trimethylsilylated α-cristobalite SiO2(101) (2.4 OSiMe3/nm², 2.4 OH/nm²), surface C atom (bonded to 3 H, and to S of the adsorbate; 0.8 Å below the adsorbate-free surface's top heavy atom) beside reacted SO2 (turned into CH3O2S (with CH3 from the slab, on Si)), adsorbate coverage of 0.61 per nm²; PBEsol ΔSCF on r2SCAN+rVV10 geometries (remark: its lab check passed, but had no case like this; one of several forms of this termination; other products may be lower); C 1s binding energy (referenced to the vacuum level of the adsorbate-free surface, calibrated to one measured line): 289.63 eV